Formula  Space group  Case  Theory  Remark  Result
amorphous In-Zn-O with In:Zn = 1:1  -  Zn atom (bonded to 4 O; 2.62 Å from the defect) at an O vacancy with one H 2.0 Å away (charge -1; as H on metal; the missing O was bonded to 3 In and 1 Zn; the metals nearest to the vacant site are Zn at 1.5 Å, In at 2.0 Å, In at 2.3 Å, In at 2.8 Å and In at 3.0 Å)  HSE06 on r²SCAN geometries  such values missed their lab check; a learned potential made the glass; it may ionize in a larger cell; metals trap two of the electrons, and in HSE06 such forms are almost never as stable as charge +1; the sign means little, as η is near 1  ⁶⁷Zn NQCC (C_Q) -12.6 MHz
amorphous Ga-Zn-O with Ga:Zn = 2:1  -  O atom (bonded to 2 Ga and 1 Zn; 3.22 Å from the defect) at interstitial H (charge -1; as a hydroxyl; nearest metals Ga at 2.5 Å, Zn at 2.5 Å, Ga at 2.5 Å, Ga at 2.7 Å and Ga at 2.8 Å)  r2SCAN  not checked against measurements; a learned potential made the glass; metals trap two of the electrons; without the cell's charged background, about 0.2 eV higher per unit of positive charge; with the core hole its sign may differ  initial-state O 1s core-level binding energy shift relative to the O average in the defect-free film 0.17 eV; initial-state oxygen 1s core-electron binding energy minus that of the same atom without the defect -0.12 eV
amorphous In-Ga-O with In:Ga = 2:1  -  O atom (bonded to 3 In and 1 Ga; 2.99 Å from the defect) at an O vacancy holding one H (charge +1; as H on metal; the missing O was bonded to 2 In and 2 Ga; nearest metals Ga at 2.0 Å, In at 2.0 Å, In at 2.2 Å, Ga at 2.5 Å and Ga at 3.7 Å)  r2SCAN  not checked against measurements; a learned potential made the glass; without the cell's charged background, about 0.2 eV higher per unit of positive charge; with the core hole its sign may differ  initial-state O 1s core-level binding energy shift relative to the O average in the defect-free film 0.33 eV; initial-state oxygen 1s core-electron binding energy minus that of the same atom without the defect 0.20 eV
hexagonal cadmium  P63/mmc, No. 194  cleavage along the (10-10) plane, bulk interplanar distance at the cut d = 1.71 Å  r²SCAN+rVV10 on r²SCAN geometries  not checked against measurements  unrelaxed cleavage energy (total for both faces) 1.757 J m⁻²; ideal cleavage strength (rigid separation, estimated at the opening where the r2SCAN stress peaks) 10.6 GPa
h-BN  P63/mmc  C on N's site, at the measured lattice, charge +1  r2SCAN  -  B Bader charge averaged over 3 atoms located 1.5 Å from the center of the defect 2.13 e; N Bader charge averaged over 6 atoms located 2.5 Å from the center of the defect -2.18 e; B Bader charge averaged over 3 atoms located 2.9 Å from the center of the defect 2.22 e; B Bader charge averaged over 2 atoms located 3.3 Å from the center of the defect 2.22 e; net Bader charge of one nitrogen atom located 3.6 Å from the centre of the defect -2.21 e
SiO2 on (110) silicon  -  Si dangling bond (backed by three O) with added F (charge 0; 4.6 Å into the amorphous SiO2 from the interface; nearest its centre are F at 0.8 Å, Si at 0.8 Å and O at 2.0 Å) in a stack  PBEsol on HSE06 geometries  atoms' shifts narrowly missed their lab check; one small model of the interface  defect-induced initial-state Si 2p core-level shift for one atom 3.5 Å from the defect center 0.05 eV; defect-induced initial-state O 1s core-level shift for one atom 3.7 Å from the defect center 0.03 eV; mean initial-state O 1s core-level shift (CLS) in binding energy due to the defect for 2 atoms at 3.8 Å from its centre 0.00 eV; initial-state O 1s BE shift due to the defect for the atom with the lower of 2 distinct values 3.9 Å from its center -0.08 eV; defect-induced O 1s core-level binding energy shift (initial-state approximation, single atom at 3.9 Å from the defect centre, higher-valued of 2 groups there) -0.02 eV; defect-induced initial-state Si 2p core-level shift for one atom 3.9 Å from the defect center -0.03 eV
amorphous oxide with a metal composition of In:Ga:Zn = 1:4:1  -  Ga atom (bonded to 4 O at 1.82 to 1.86 Å) (the higher in coupling of 2 such), quenched structure 7, no defects  r²SCAN with semicore states  such values missed their lab check; a learned potential made the glass  ⁷¹Ga QCC (C_Q) 9.7 MHz
baddeleyite (zirconia)  -  point defect C_O, 4-fold Zr-coordinated O site, mean distance 2.21 Å, total magnetic moment 1 μB for q = +1 and 0 μB for q = 0, metastable configuration for q = +1  r2SCAN  one charge is never the lowest (negative U); the host also self-traps holes; such barriers missed their lab check, and real ones can be far lower  classical thermal barrier for hole capture from the 1D configuration-coordinate model, starting charge state 0 0.25 eV; activation barrier for capture of a hole at charge 0, Marcus model 0.24 eV
cubic ordered Mg0.125Zn0.875Se  F-43m, No. 216  point defect C_Mg, atomically ordered alloy  r2SCAN  -  number of singly occupied orbitals in the +2 charge state 0.0; number of singly occupied orbitals in the +1 charge state 1; number of singly occupied orbitals in the 0 charge state 0.0; μ_C in the PAW sphere at defect charge state q = +1 0.41 μB
amorphous GeSe2  -  reaction Se-Se + HCl → Se-Cl + H-Se of one molecule with one Se-Se bond, at one 2.4 Å bond picked for a low transition state, with the attacked Se bonded to 1 Ge and 1 Se, and the leaving Se to 1 Ge and 1 Se at an angle of 94° to the bond  transition-state theory on r²SCAN+rVV10  not checked against measurements; a learned potential made the glass; the highest of 2 saddles; rough, as the saddle's unstable mode wasn't resolved; no tunnelling or back reaction  log10 prefactor (s⁻¹, incl. ZPE term, 900 °C) 12.9
cubic tantalum  Im-3m, No. 229  Be_i diffusion  r2SCAN  this method missed its lab check  highest transition-state energy, with the substitutional dopant as the zero of energy 1.76 eV
aqueous oxidation of the Si-Si bond of SiH(OSiH3)(SiH3)-SiH3 (a cluster model of silicon's native oxide) by peracetic acid with HF  -  stepwise oxidation by 1 molar preassociated etchant with 3 added explicit waters  r²SCAN-D4/SMD//B3LYP-D4  this method missed its lab check; the change with temperature is unreliable  log10 of the Eyring rate constant per bond (s⁻¹) at 80 °C and 1 M preassociated etchant 0.4
trigonal divanadium nitride  P-31m, No. 162  germanium diffusion by exchange with a vacancy, on the V sublattice, in a pair with one V vacancy  r2SCAN  -  Q_Bader(Ge), lowest-energy state -0.82 e; μ(Ge) in the lowest-energy state 0 μB; relaxation volume in the lowest-energy state 3.3 Å3; d_min(Ge-V) in the lowest-energy configuration 2.38 Å; d_min(Ge-N) in the lowest-energy configuration 2.92 Å
AlN(10-10) slab with a single H adsorbed on every top-layer N and a single NH2 on every top-layer Al  -  band of the N-H stretch of weakly hydrogen-bonded NH bonded to Al and Hf (one mode per cell) at the reacting site before the step N-H* + N-Hf(NH2)3* → (N)2Hf(NH2)2* + NH3 (earlier: HfCl4 binds at N-H and loses Cl as HCl, then NH3 replaces the grafted group's Cl with NH2, releasing HCl (three times)), 0.9 nm² surface cell  rev-vdW-DF2  -  average interatomic distance in the bonds that stretch 1.030 Å
cubic tantalum nitride  Fm-3m, No. 225  freestanding 1.14 nm thick membrane with (111) surface orientation, made, 9 atomic planes, both outermost planes Ta, [10-1] transport at 300 K, from projections onto atom-centered spheres  r2SCAN  -  fraction of the ballistic conductance carried by layer 1 from the top (Ta) 16.3 %; fraction of the ballistic conductance carried by layer 2 from the top (N) 4.4 %; fraction of the ballistic conductance carried by layer 3 from the top (Ta) 15.8 %; fraction of the ballistic conductance carried by layer 4 from the top (N) 3.3 %; fraction of the ballistic conductance carried by layer 5 from the top (Ta) 20.4 %
amorphous Ga-Zn-O with Ga:Zn = 1:5  -  Zn atom (bonded to 5 O; 3.25 Å from the defect) at an O vacancy with one H 2.3 Å away (charge -1; as H on metal; the missing O was bonded to 1 Ga and 3 Zn; the metals nearest to the vacant site are Zn at 1.3 Å, Ga at 1.5 Å, Zn at 2.0 Å, Zn at 2.4 Å and Zn at 3.5 Å)  r2SCAN  not checked against measurements; a learned potential made the glass; metals trap two of the electrons, and in HSE06 such forms are almost never as stable as charge +1; without the cell's charged background, about 0.2 eV higher per unit of positive charge; with the core hole its sign may differ  initial-state Zn 1s core-level binding energy shift relative to the Zn average in the defect-free film -0.39 eV; initial-state zinc 1s core-electron binding energy minus that of the same atom without the defect 0.06 eV
tin substituting for tungsten next to one hydrogen adatom in free-standing monolayer 2H-WS2  -  -  rev-vdW-DF2  the same atoms are lower as another defect; such values missed their lab check  donor level (+/0) above Ev 0.06 eV; donor level (+/0) below Ec 1.81 eV; ε(+1/0) vs. vacuum -5.87 eV; acceptor level (0/-) above Ev 0.96 eV; acceptor level (0/-) below Ec 0.91 eV; ε(0/-1) vs. vacuum -4.97 eV
pristine Ir(111) slab  -  band of the C-C stretch of CH3 bonded to C (mixed with the bend of CH bonded to two C and Ru; one mode per cell) at the reacting site after the step Ru(EtCp)2 → C14H17Ru* + H* (Ru(EtCp)2 dissociates at a C-H bond of an ethyl's CH3), 1.0 nm² surface cell  rev-vdW-DF2  the product may have lower forms  average interatomic distance in the bonds that stretch 1.535 Å
amorphous Ga-Zn-O with Ga:Zn = 1:1  -  O atom (bonded to 2 Ga and 2 Zn; to 1 Ga and 2 Zn without the defect; 2.82 Å from the defect) at interstitial H (charge -1; as H on metal; nearest metals Ga at 1.6 Å, Ga at 2.5 Å, Zn at 2.7 Å, Ga at 2.8 Å and Zn at 3.0 Å)  LAK on r²SCAN geometries  such values missed their lab check; a learned potential made the glass; usually not the lowest form at this charge; includes a lasting rearrangement of the glass  electric quadrupole coupling constant C_Q of the O-17 nucleus 3.82 MHz
magnesium and hafnium co-doped Al0.67Sc0.33N, hexagonal BN-like polymorph with planarity enforced, 4.17% and 4.17% of cation sites respectively  -  unstressed, disorder represented by a single Al28Sc16Hf2Mg2N48 quasirandom cell  r²SCAN+rVV10  -  effective coordination of Al atoms 4.5; mean bond distance of Al to its bonded neighbours 1.981 Å; effective coordination of Sc atoms 4.8; mean bond distance of Sc to its bonded neighbours 2.115 Å; effective coordination of Hf atoms 4.9; mean bond distance of Hf to its bonded neighbours 2.091 Å
layered hexagonal (held flat) AlN with Zn on 8.33% of the cation sites and Zr on 8.33% of the cation sites  -  clamped to the wurtzite phase's (0001) plane at -3% biaxial strain, one quasi-random Al40Zn4Zr4N48 cell  r2SCAN  not checked against measurements  energy above the wurtzite film 580.5 meV per formula unit
the transition state of the gas-phase protolysis TaH3Cp2 + CH3CH2OH → TaH2(CH3CH2O)Cp2 + H2  -  singlet path  ωB97X-D3(BJ)  -  H···H distance (forming bond) 0.90 Å; Mayer bond order for the newly forming hydrogen–hydrogen bond 0.53
amorphous In-Ga-Zn oxide (In:Ga:Zn = 4:2:3)  -  O atom (bonded to 1 In, 1 Ga and 1 Zn; 2.35 Å from the defect) at interstitial H (charge -1; as a hydroxyl; nearest metals Zn at 2.4 Å, In at 2.7 Å, In at 2.8 Å, In at 2.8 Å and Ga at 3.4 Å)  r2SCAN  such values missed their lab check; a learned potential made the glass; it may ionize in a larger cell; metals trap two of the electrons, and in HSE06 such forms are almost never as stable as charge +1; includes a lasting rearrangement of the glass  electric quadrupole coupling constant C_Q of the O-17 nucleus 4.43 MHz; asymmetry parameter η of the electric field gradient tensor 0.69
amorphous HfO2 with 6.7 F per nm²  -  Cl atom (bonded to Hf of the surface) of reacted HCl (split into Cl (on Hf) and H (on O)), coverage 0.84 per nm²  HSE06 ΔSCF on r²SCAN+rVV10 geometries  not checked against measurements; one small patch, and a learned potential made the glass; the surface is metastable, as it has a lower form; other products may be lower  Cl 2p3/2 binding energy shift relative to Cl bonded to H in gas-phase HCl -4.03 eV
amorphous oxide with a metal composition of In:Ga:Zn = 1:3:6  -  Zn atom (bonded to 4 O; 2.81 Å from the defect) at an O vacancy (charge +2; the missing O was bonded to 1 Ga and 3 Zn; nearest metals Zn at 1.7 Å, Ga at 2.3 Å, Ga at 2.6 Å, Zn at 2.8 Å and Zn at 2.8 Å)  HSE06 on r²SCAN geometries  such values missed their lab check; a learned potential made the glass; includes a lasting rearrangement of the glass; the sign means little, as η is near 1  ⁶⁷Zn NQCC (C_Q) -28.3 MHz
orthorhombic Hf0.5Zr0.5O2 between TiN(111) electrodes with 5.6 more O per nm²  -  O atom (bonded to 2 Hf at 2.10 to 2.29 Å and 3 Ti at 2.14 to 2.40 Å; 3.3 Å from the defect's centre; 1.5 Å outside the electrode's outer plane that the polarization points towards) at F on O's site (3.8 Å into the orthorhombic Hf0.5Zr0.5O2 from the electrode's outer plane that the polarization points towards) in a stack  PBEsol ΔSCF on r²SCAN geometries  atoms' shifts narrowly missed their lab check; one small model of the interface; the oxide has a head-to-head domain wall; the shift's zero is unsure by a few tenths of an eV  O 1s core-level binding-energy shift relative to the mean line 3 to 5.5 Å from the metal in the defect-free orthorhombic Hf0.5Zr0.5O2 0.21 eV; initial-state part of the O 1s shift (relative to the mean line 3 to 5.5 Å from the metal in the orthorhombic Hf0.5Zr0.5O2 without the defect) 0.72 eV; final-state (screening) part of the O 1s shift (relative to the mean line 3 to 5.5 Å from the metal in the orthorhombic Hf0.5Zr0.5O2 without the defect) -0.51 eV
galena (PbS)  Fm-3m  As on S's site, with the pure elements as reservoirs  rev-vdW-DF2 with HSE06 band edges  not checked against measurements  energy of defect formation with the Fermi level at the gap centre 1.33 eV; stable charge state q at midgap EF -1 e
cubic carbon  Fd-3m, No. 227  point defect Ni_C, charge -1, spin 3/2, about Td symmetry, nucleus: C with 4 C at 1.52 to 1.55 Å, 3.92 Å from the atom with the most spin, mean of 12 alike  r²SCAN on HSE06 geometries  in a test radical the isotropic part was over 25% off the all-electron value  ¹³C Fermi contact term a 9.43 MHz; ¹³C anisotropic hyperfine parameter b (A∥ = a + 2b) 1.14 MHz
O_i in a-In-Ga-O (In:Ga = 1:5)  -  at a site where it rests at charge 0 as a peroxide ion, with O bonded to Ga at 1.86 Å, Ga at 2.35 Å, and O bonded to Ga at 2.04 Å, Ga at 2.19 Å, In at 2.32 Å  HISS  a learned potential made the glass; not checked against measurements, and a related check on crystals missed; one site in one model; includes a lasting rearrangement of the glass  transition level (0/2-) below Ec 1.84 eV; transition level (0/2-) above Ev 2.43 eV
luzonite Ga3AlAs4  P-43m  Nb on Al's site, an ordered alloy  DD-RSH-CAM  -  lowest stable net charge 0.00 e
unsupported (101) thin film of I41/amd anatase TiO2 with a thickness of 6 metal-atom layers  -  p(2×1), clean surfaces, 2 La on Ti sites plus 1 O vacancy per 39 Å², dopants one cation layer below the surface  r²SCAN on r²SCAN+rVV10 geometries  the same calculation in r2SCAN+rVV10 missed its lab check  La segregation energy with respect to the middle of the slab (negative values favour segregation) -0.011 eV per La
Y segregated at the Σ9 (114)[1-10] symmetric tilt grain boundary in bcc Mo  -  solute concentration at the boundary of 1 atom/0.84 nm²  RPBE  the same calculation in r2SCAN missed its lab check  segregation energy at the preferred site with respect to the substitutional position in bulk Mo (negative = exothermic) -2.46 eV